DFT results

DFT-LDA predicts that the (100) alpha-cristobalite silicon dioxide surface (film 7.6 angstroms in thickness) has a surface energy γ of 0.8 J m-2. As measured, SiO2 (amorphous) has a mean surface energy of 0.259 J/m² (296 K, surface enthalpy, dried precipitated silica gel, heat of solution calorimetry). PET-OMat-S (machine-learned potential) predicts that an atomically thin sheet of BiSb3O4Br4 (remark: doubtful: the cell and its end members may not have kept one structure) has a mixing enthalpy ΔH_mix with respect to BiOBr and SbOBr in the same 2D structure of -6.839 meV atom⁻¹. GGA-PBE predicts that the (11-20) hexagonal NaAuTe surface (P63/mmc, no. 194) (film 4.7 angstroms in thickness) has an E_vac − E_VBM of 3.6 eV. PET-OMat-S (machine-learned potential) gives trigonal Pd2HgTe3 (P-3m1, no. 164) a Hill-averaged shear modulus GH of 16.02 GPa, a Young's modulus (Voigt–Reuss–Hill average) of 43.16 GPa, a C11 of 82.49 GPa, a C12 of 41.43 GPa, a C13 of 35.41 GPa and a C33 of 51.00 GPa. GGA-PBEsol predicts that tetragonal TiRu2Al (P4/mmm, no. 123) (remark: doubtful: the average over energy may be far from the value at the Fermi level itself, and can even change the other way) has a DOS within ~0.4 eV of EF of 0.547 states/eV per atom. r²SCAN+D3(BJ)-ATM gives an atomically thin sheet of rhombohedral TiGePTe2 (R3m, no. 160) (1 layer thick) a theoretical bandgap of 0.0 eV. WC predicts that L12 Fe3Pd has a total magnetic moment per atom of 2.1 μB/atom. GGA-PBEsol gives rhombohedral Ga4AlN4P (R3m, no. 160) a cell parameter a of 3.269 angstrom and a c-axis lattice parameter of 41.22 angstrom. PET-OMAD-S (machine-learned potential) gives the (100) orthorhombic WTiO4 surface (Cmmm, no. 65) (film 10.0 angstroms in thickness) a surface energy γ of 1.3 J m-2. GGA-PBEsol predicts that rhombohedral Au2InSnBi2 (R3m, no. 160) has a cell parameter a of 4.719 angstrom and a c-axis lattice parameter of 24.44 angstrom. revPBE predicts that the (001) C49 titanium disilicide surface (film 8.8 angstroms in thickness) (remark: doubtful: it includes the strain energy of another functional's geometry) has a surface energy γ of 1.5 J m-2. GGA-PBE predicts that a neutral vacancy on the oxygen sublattice (VO) (4-fold site) in ferroelectric orthorhombic hafnium dioxide (24-atom supercell) has an average outward movement of the atoms coordinating the defect site of -0.008 angstrom and a largest atomic shift in the host crystal of 0.073 angstrom. GGA-PBEsol gives hexagonal Sr2Li2AlSn (P63mc, no. 186) a D_calc of 3.365 g/cm³, an average nearest-neighbor distance of 3.073 angstrom, a cell parameter a of 5.034 angstrom, a c-axis lattice parameter of 15.06 angstrom, a mean Sn–neighbor distance (3 nearest neighbors) of 2.909 angstrom and a mean Al–neighbor distance (3 nearest neighbors) of 2.929 angstrom. DFT-LDA gives germanium-site aluminum (AlGe) in Heusler LiPd2Ge (Fm-3m, no. 225) (12.5% Al doping) a DOS within ~0.4 eV of EF of 0.439 states/eV per atom. WC predicts that cubic Cu3Ni (Pm-3m, no. 221) (remark: doubtful) has an average vF of 4.877 10⁵ m/s. GGA-PBEsol predicts that tungsten-site antimony (SbW) in trigonal ordered W0.25Mo0.75N (P-3m1, no. 164) (substitution level 1/4) has a DOS within ~0.4 eV of EF of 0.382 states/eV per atom. GGA-PBE gives the (110) orthorhombic PtNi5 surface (Pmmm, no. 47) (film 4.2 angstroms in thickness) an average nearest-neighbor distance of 2.461 angstrom, a distance between the top and bottom atomic planes of the slab of 2.206 angstrom and a shortest interatomic distance of 2.429 angstrom. rev-vdW-DF2 gives neutral interstitial indium (In_i) in rhombohedral ordered In0.5Ga0.5Se (R3m, no. 160) (biaxial ε∥ = -1.6%, (0001) plane in the ordered lattice's basis, cell size 28 atoms, μi at pure-element values) (remark: doubtful: it includes the strain energy of another functional's geometry) a defect formation energy of 2.4 eV. GGA-PBE predicts that tetragonal ordered Cs0.5K0.5F (P4/mmm, no. 123) has a theoretical direct band gap of 5.150 eV. PET-OMat-S (machine-learned potential) gives orthorhombic TiTaCo2Si2 (Pmn21, no. 31) a cell volume per atom of 13 Å³/atom. revPBE+SOC gives Hf2SSe2Te (P3m1) (remark: doubtful) a DOS within ~0.4 eV of EF of 0.186 states/eV per atom. GGA-PBEsol gives a neutral Sc vacancy in ScAlN2 (P4/mmm) (64-atom cell, from the pure elements) a defect formation energy of 9.1 eV. r²SCAN predicts that the (10-10) trigonal PdNi2 surface (P-3m1, no. 164) (film 9.1 angstroms in thickness) has a total magnetic moment per atom of 0.6 μB/atom. GGA-PBEsol gives the (10-10) surface of moncheite (platinum ditelluride) (film 10.5 angstroms in thickness) a DOS within ~0.2 eV of EF of 0.346 states/eV per atom.